Simulation summary

Calculations on the reaction SiH4(g) → SiH3* + H* (dissociative adsorption) at the two atoms of one dimer (bare As and bare As) on clean AlAs(001)-c(4×4)β (the dimer is the middle one of its block, 1.28 nm² cell) with HSE06-D3(BJ)//r2SCAN+rVV10 (remark: r2SCAN+rVV10 missed its lab check on barriers; other bonds change too) yield a reverse activation energy of 0.75 eV.

With HSE06, we obtain for (Ca, Ta)-codoped t-ZrO2 (P42/nmc) with dopants on 6.25% and 12.5% of cation sites, respectively (fully relaxed, single Zr26Ta4Ca2O64 SQS) (remark: not checked against measurements; the tetragonal cell is distorted, and is tetragonal only on average) a shortest pseudocubic lattice parameter of 5.085 Å, an intermediate pseudocubic lattice constant of 5.106 Å and a long-axis lattice parameter of the pseudocubic cell of 5.286 Å.

With LAK on r2SCAN geometries, we obtain for an O atom (bonded to 1 Ga and 3 Zn at 1.86 to 2.08 Å) in amorphous oxide with a metal composition of In:Ga:Zn = 2:1:3 (quenched structure 5, no defects) (remark: such values missed their lab check; a learned potential made the glass) a ¹⁷O quadrupolar coupling constant C_Q of -2.24 MHz.

Calculations on the gas-phase dissociative electron attachment e⁻ + Cr(CO)4(N2) → Cr(CO)4⁻ + N2 with B2GP-PLYP-D3(BJ)//ωB97X-D3(BJ) (remark: not checked against measurements; spin-contaminated) yield an Eth (thermochemical, 0 K) of -0.68 eV.